DFT results

## α-cristobalite SiO2(101) slab terminated by 4.9 single Si–OH groups per nm² of surface, etch step (*O)SiCl3 + HCl(g) + H2O(g) → *OH + H2O(g) + SiCl4(g) (HCl breaking the last Si-O back bond, with H2O as the proton's relay; once the site has reacted with 2 HCl), 1.63 nm² cell
HSE06-D3(BJ)//r2SCAN+rVV10 with a ωB97M-V cluster correction results
remark: r2SCAN+rVV10 missed its lab check on barriers; a higher saddle may lie on the way; the saddle covers only a later part of the step; the saddle covers only part of the step
transition state energy ETS referenced to the free reactants: 0.82 eV
ΔE‡_rev (adsorbed products → TS): 1.29 eV